DFT results

LDA run on Ga3Al4N7 (C2/m), Hg substituting for Al (site 2 of 2), 1 in 16 (remark: doubtful: the moment doesn't fit the electron count, so bands are partly filled on this k-mesh) finished: net μ_spin per cell = 0.823 μ_B, largest local spin magnetic moment μ_spin = 0.125 μ_B
HSE06 run on tetragonal Ti3Ru2 (P4/mmm, no. 123), (101) surface plane, film thickness 6.0 Å (remark: doubtful: it includes the strain energy of another functional's geometry) finished: surface energy = 2.8 J/m²
HSE12s run on tetragonal IrIn6 (P4/mmm, no. 123), Ag incorporated on the Ir sublattice, site fraction 1/4 finished: density of states within about 0.4 eV of the Fermi energy = 0.424 states/eV per atom
rSCAN run on tetragonal SiSe2 (silicon diselenide) (P-4m2, no. 115), isolated sheet, 2L finished: calculated smallest direct gap = 1.666 eV
HSE06 run on tetragonal Fr2MoOCl5 (I4mm, no. 107) finished: magnetization M = 0.1 μB per atom
r²SCAN run on orthorhombic Mg3MnN3 (Cmcm, no. 63), O incorporated on the N sublattice (6-fold site), site fraction 1/12 finished: substitution energy E_sub = -2.5 eV
SevenNet-0 (machine-learned potential) run on hexagonal CaNiSi2 (P6_3/mmc, no. 194) finished: C44 = 22.74 GPa, VRH Poisson's ratio = 0.370, longitudinal wave velocity of the polycrystalline aggregate = 5.202 km s⁻¹, polycrystalline shear wave velocity = 2.363 km s⁻¹, Debye temperature ΘD from the average sound velocity = 305.7 K
r²SCAN run on tetragonal RuAuZn2 (P4/mmm, no. 123), neutral Zn on the Au site, supercell size: 32 atoms, reference: pure elements finished: formation enthalpy = 0.0 eV